First-principles data

DD-r²SCAN run on alpha-quartz SiO2 (P3221), interstitial H next to interstitial O, net spin 1 μB at charge 0 and 0 μB at charge -1, in a metastable form at charge -1 (remark: such barriers missed their lab check, and real ones can be far lower) finished: ΔE_b for electron capture, q = 0 (classical, from potential energy curves along the configuration coordinate) = 1.84 eV, Marcus barrier for electron capture in charge state 0 = 1.01 eV, Marcus barrier height for hole trapping at the defect with charge -1 = 0.50 eV
DD-r²SCAN run on m-HfO2, silicon replacing hafnium, total magnetic moment 0 μB for q = 0 and 1 μB for q = -1, metastable configuration at q = 0 (remark: one vibration describes it poorly; the carrier changes its orbital on the way; from an extrapolated curve; such barriers missed their lab check, and real ones can be far lower) finished: ΔE_b for electron capture, q = 0 (classical, from potential energy curves along the configuration coordinate) = 0.30 eV, Marcus barrier for electron capture in charge state 0 = 0.09 eV
HSE06 run on beta-Ga2O3 (C2/m), vacancy of O, on the O site with 3 Ga neighbours at a mean 1.91 Å, net spin 0 μB at charge +2 and 1 μB at charge +1, in a metastable form at charge +2 (remark: one charge is never the lowest (negative U); one vibration describes it poorly; the host also self-traps holes; such barriers missed their lab check, and real ones can be far lower) finished: hole capture barrier E_b (classical, CCD, initial charge state q = +1) = 0.47 eV
HSE06 run on α-Al2O3 (R-3c), interstitial Ir, net spin 0 μB at charge +1 and 1 μB at charge 0 (remark: one charge is never the lowest (negative U); from an extrapolated curve; such barriers missed their lab check, and real ones can be far lower) finished: ΔE_b for electron capture, q = +1 (classical, from potential energy curves along the configuration coordinate) = 0.04 eV
r2SCAN run on beta-Si3N4 (P63/m), phosphorus replacing nitrogen, N site surrounded by 3 Si atoms averaging 1.74 Å away, m_tot(q = -1) = 1 μB, m_tot(q = -2) = 0 μB, q = -2 not in its ground-state configuration (remark: one charge is never the lowest (negative U); from an extrapolated curve; such barriers missed their lab check, and real ones can be far lower) finished: hole capture barrier E_b (classical, CCD, initial charge state q = -2) = 1.54 eV
HSE06 run on CuAu-I ordered InGaAs2 (P-4m2), Pt on Ga's site, net spin 1 μB at charge 0 and 0 μB at charge -1 (remark: from an extrapolated curve; such barriers missed their lab check, and real ones can be far lower) finished: hole capture barrier E_b (classical, CCD, initial charge state q = -1) = 0.19 eV
r2SCAN run on diamond cubic Si (Fd-3m), interstitial Nb, net spin 1 μB at charge 0 and 0 μB at charge -1 (remark: from an extrapolated curve; such barriers missed their lab check, and real ones can be far lower) finished: hole capture barrier E_b (classical, CCD, initial charge state q = -1) = 1.69 eV
r2SCAN run on wurtzite GaN (P63mc), Fe on Ga's site, net spin 5 μB at charge 0 and 4 μB at charge -1 (remark: one charge would lose its carrier to a band; this level is far from its measurements; such barriers missed their lab check, and real ones can be far lower) finished: ΔE_b for electron capture, q = 0 (classical, from potential energy curves along the configuration coordinate) = 0.18 eV, Marcus barrier for electron capture in charge state 0 = 0.18 eV, hole capture barrier E_b (classical, CCD, initial charge state q = -1) = 2.25 eV, Marcus barrier height for hole trapping at the defect with charge -1 = 2.30 eV
HISS run on monoclinic ZrO2 (P21/c), tellurium replacing oxygen, O site surrounded by 4 Zr atoms averaging 2.21 Å away, m_tot(q = +3) = 1 μB, m_tot(q = +2) = 0 μB, q = +2 not in its ground-state configuration (remark: it has rearranged away from the named sites; one charge is never the lowest (negative U); such barriers missed their lab check, and real ones can be far lower) finished: ΔE_b for electron capture, q = +3 (classical, from potential energy curves along the configuration coordinate) = 0.63 eV, Marcus barrier for electron capture in charge state +3 = 0.63 eV
DD-r²SCAN run on bixbyite In2O3 (Ia-3), aluminum replacing indium, In site surrounded by 6 O atoms averaging 2.19 Å away, m_tot(q = +1) = 1 μB, m_tot(q = 0) = 0 μB, q = 0 not in its ground-state configuration (remark: the host also self-traps holes; from an extrapolated curve; such barriers missed their lab check, and real ones can be far lower) finished: hole capture barrier E_b (classical, CCD, initial charge state q = 0) = 0.00 eV, Marcus barrier height for hole trapping at the defect with charge 0 = 0.01 eV
DD-r²SCAN run on zinc-blende GaAs (F-43m), ruthenium replacing gallium, net magnetization 0 μB (q = +1), 1 μB (q = 0) (remark: from an extrapolated curve; such barriers missed their lab check, and real ones can be far lower) finished: ΔE_b for electron capture, q = +1 (classical, from potential energy curves along the configuration coordinate) = 0.48 eV
HISS run on Si2N2O (Cmc21), vacancy of Si, net spin 0 μB at charge -2 and 1 μB at charge -3, in a metastable form at charge -2 (remark: a lower electronic state was found; the carrier changes its orbital on the way; one vibration describes it poorly; from an extrapolated curve; such barriers missed their lab check, and real ones can be far lower) finished: ΔE_b for electron capture, q = -2 (classical, from potential energy curves along the configuration coordinate) = 0.09 eV
HISS run on zinc-blende SiGe (F-43m), interstitial F, an ordered alloy, net spin 0 μB at charge +1 and 1 μB at charge 0 (remark: the same atoms are lower as another defect; one charge is never the lowest (negative U); such barriers missed their lab check, and real ones can be far lower) finished: hole capture barrier E_b (classical, CCD, initial charge state q = 0) = 0.50 eV
r2SCAN run on diamond-cubic Ge (Fd-3m), silver on a lattice site, net magnetization 1 μB (q = 0), 2 μB (q = -1) (remark: the spin is unsure; the carrier changes its orbital on the way; depends on the cell's size; from an extrapolated curve; such barriers missed their lab check, and real ones can be far lower) finished: hole capture barrier E_b (classical, CCD, initial charge state q = -1) = 0.24 eV
r2SCAN run on HfSiO4 (I41/amd), hafnium vacancy, net magnetization 1 μB (q = -1), 0 μB (q = -2) (remark: one charge is never the lowest (negative U); from an extrapolated curve; such barriers missed their lab check, and real ones can be far lower) finished: hole capture barrier E_b (classical, CCD, initial charge state q = -2) = 0.03 eV, Marcus barrier height for hole trapping at the defect with charge -2 = 0.00 eV
DD-r²SCAN run on InGaZnO4 (P2/m), nitrogen replacing oxygen, ordered cations, at the O site with nearest neighbours 3 In + 1 Zn (d_avg = 2.12 Å), spin moment 0 μB in the +5 charge state and 1 μB in the +4 charge state (remark: it has rearranged away from the named sites; an unsure charge correction; from an extrapolated curve; such barriers missed their lab check, and real ones can be far lower) finished: ΔE_b for electron capture, q = +5 (classical, from potential energy curves along the configuration coordinate) = 0.50 eV
HSE06 run on cubic InP (F-43m), phosphorus vacancy, net magnetization 1 μB (q = +2), 0 μB (q = +1) (remark: one charge is never the lowest (negative U); one vibration describes it poorly; such barriers missed their lab check, and real ones can be far lower) finished: ΔE_b for electron capture, q = +2 (classical, from potential energy curves along the configuration coordinate) = 0.44 eV, hole capture barrier E_b (classical, CCD, initial charge state q = +1) = 0.14 eV
r2SCAN run on HfZrO4 (Pc), tungsten replacing hafnium, net magnetization 0 μB (q = +2), 1 μB (q = +1) (remark: from an extrapolated curve; such barriers missed their lab check, and real ones can be far lower) finished: ΔE_b for electron capture, q = +2 (classical, from potential energy curves along the configuration coordinate) = 0.47 eV